HISS predicts that fluorine incorporated in place of oxygen in an amorphous InGaZnO₄ network quenched at 3 kelvin per picosecond (site average) (remark: a learned potential made the glass; not checked against measurements; a lower hop is often missed; one hop doesn't show how mobile it is) has a lowest energy barrier for one F jump between sites at charge state +1 of 1.72 eV.

HISS gives interstitial H in amorphous In-Sb oxide (In:Sb = 5:1) (mean over sites) (remark: a learned potential made the glass; not checked against measurements; in r2SCAN it would probably ionise first at some sites) an E_a,min of a single metal-to-metal H hop, q = -1 of 0.61 eV.

HISS predicts that Cl at an interstitial site in amorphous In-Ga-Zn oxide (In:Ga:Zn = 5:1:3 at. ratio) (site average) (remark: a learned potential made the glass; not checked against measurements; a lower hop is often missed; one hop doesn't show how mobile it is) has a lowest energy barrier for one Cl jump between sites at charge state -1 of 1.77 eV.

HSE06 (relaxed in HSE06) predicts that a single Cl-for-O substitution in an amorphous oxide with cation composition In:Ga:Zn = 2:1:2 (site average) (remark: a learned potential made the glass; not checked against measurements; a lower hop is often missed; one hop doesn't show how mobile it is; the sites that gave a value needn't be typical) has a lowest energy barrier for one Cl jump between sites at charge state +1 of 1.36 eV.

HSE06 (relaxed in HSE06) predicts that Cl on O's site in amorphous In-Ga-Zn oxide (In:Ga:Zn = 2:3:1) (mean over sites) (remark: a learned potential made the glass; not checked against measurements; a lower hop is often missed; one hop doesn't show how mobile it is; the sites that gave a value needn't be typical) has a lowest energy barrier for one Cl jump between sites at charge state +1 of 1.26 eV.

HSE predicts that interstitial N₂ in amorphous In-Ga-O (In:Ga = 2:1) (averaged over sites neighbouring voids) (remark: a learned potential made the glass; not checked against measurements; a lower hop is often missed; one hop doesn't show how mobile it is) has a minimum activation energy for a single N₂ diffusion jump in the 0 charge state of 2.18 eV.